Calculated properties

Formula	Symmetry	Case	Method	Calculated lowest direct band-gap energy E$_{dir}$ [eV]	lab value
copper indium sulfide	Pnma	(100)-oriented surface, 19.2 Å film	HSE06	1.651	bulk CuInS2 (chalcopyrite, I-42d): band gap 1.5 eV (298 K)
Sn2Ge2S3Se5	Pm	sheet, 1 layer	r2SCAN+rVV10	0.740	-